First-principles data

formula, space group, system, functional, remark, result
GeHf2, I4/mcm, -, LDA, -, DOS near EF (about ±0.2 eV) 0.397 states/eV per atom
fluorite-type PtGa2, Fm-3m, -1% biaxial strain in the (110) plane, LDA, -, DOS near EF (about ±0.2 eV) 0.388 states/eV per atom; average vF 10.27 10⁵ m/s
ScAg2Mg, Fm-3m, -, PBEsol, -, DOS near EF (about ±0.2 eV) 0.678 states/eV per atom; average vF 5.160 10⁵ m/s; G_VRH 31.73 GPa; Young's modulus (Voigt–Reuss–Hill average) 84.47 GPa; elastic tensor component C11 105.3 GPa; elastic tensor component C12 72.35 GPa
ZrS, P4/nmm, +4.5% shear strain between [100] and [001], GFN1-xTB (tight binding), "doubtful: the cells may differ in a second way, such as a distortion that only some of them made, so their differences needn't come from the stated change", DOS near EF (about ±0.2 eV) 2.702 states/eV per atom; average vF 0.757 10⁵ m/s; E_strain -19.01 meV atom⁻¹; shear component of the stress tensor -2.031 GPa
HfVNbN3, I4mm, -, PBEsol, not the ground state; doubtful, DOS near EF (about ±0.2 eV) 0.548 states/eV per atom
O3SnZn2, I4/mmm, -, r2SCAN, -, DOS near EF (about ±0.2 eV) 0.110 states/eV per atom
Hf2MoTiN4, I4/mmm, -, r2SCAN+SOC, -, DOS near EF (about ±0.2 eV) 0.563 states/eV per atom
CTaV, P3m1, -, rev-vdW-DF2, -, DOS near EF (about ±0.2 eV) 0.375 states/eV per atom; average vF 2.622 10⁵ m/s
CNbV, I-4m2, -, LDA, -, DOS near EF (about ±0.2 eV) 0.872 states/eV per atom
hcp lanthanum, P63/mmc, -0.75% equibiaxial strain in (10-10), revTPSS, -, DOS near EF (about ±0.2 eV) 1.831 states/eV per atom
L12 Pd3Ti, -, "uniaxial ε_[001] = +1.6%, ε⊥ = 0", PBEsol, doubtful, DOS near EF (about ±0.2 eV) 0.331 states/eV per atom
NaCl-type indium monotelluride, -, at 6 GPa, r2SCAN, -, DOS near EF (about ±0.2 eV) 0.422 states/eV per atom; average vF 10.63 10⁵ m/s
AgAl3, P-3m1, -, PBE, -, DOS near EF (about ±0.2 eV) 0.331 states/eV per atom; average vF 10.84 10⁵ m/s
rutile-type rhodium dioxide, -, in the unit cell of IrO2, LDA, -, DOS near EF (about ±0.2 eV) 0.608 states/eV per atom
inverse perovskite AlNSc3, -, -, LDA, -, DOS near EF (about ±0.2 eV) 0.439 states/eV per atom
Pd, Fm-3m, -, PBE+SOC, -, DOS near EF (about ±0.2 eV) 2.074 states/eV per atom; average vF 2.800 10⁵ m/s
ruthenium dioxide, P42/mnm, under uniaxial strain of +0.75% in the [110] direction, LDA, -, DOS near EF (about ±0.2 eV) 0.581 states/eV per atom; E_strain 0.699 meV atom⁻¹; tension-positive uniaxial stress 3.479 GPa
AuPdSbSn, P3m1, -, WC, -, DOS near EF (about ±0.2 eV) 0.403 states/eV per atom; average vF 8.737 10⁵ m/s
Hf2N4TiZr, I-4m2, -, revPBE, -, DOS near EF (about ±0.2 eV) 0.351 states/eV per atom
AlB2-type ScB2, P6/mmm, -1.6% biaxial strain in the (10-10) plane, PBEsol, -, DOS near EF (about ±0.2 eV) 0.298 states/eV per atom; average vF 6.139 10⁵ m/s; Drude plasma energy ħω_p averaged over directions 5.741 eV; ⟨ρλ⟩ (orientational average) 9.560 10⁻¹⁶ Ω m²; E_strain 8.272 meV atom⁻¹; mean biaxial stress (tension positive) -8.728 GPa
VRuSi, F-43m, -, PBEsol, -, DOS near EF (about ±0.2 eV) 1.573 states/eV per atom; average vF 2.288 10⁵ m/s; G_VRH 39.28 GPa; Young's modulus (Voigt–Reuss–Hill average) 110.6 GPa; elastic tensor component C11 238.6 GPa; elastic tensor component C12 179.3 GPa
Al5Pt, P4/mmm, in the unit cell of NiAl5, r2SCAN, -, DOS near EF (about ±0.2 eV) 0.332 states/eV per atom
Pd3Sc, Pm-3m, in the unit cell of YPd3, WC, -, DOS near EF (about ±0.2 eV) 0.747 states/eV per atom; average vF 3.430 10⁵ m/s
fluorite-type lutetium dihydride, -, at 4 GPa, r2SCAN, -, DOS near EF (about ±0.2 eV) 0.176 states/eV per atom; average vF 7.793 10⁵ m/s; Drude plasma energy ħω_p averaged over directions 5.367 eV; ⟨ρλ⟩ (orientational average) 13.58 10⁻¹⁶ Ω m²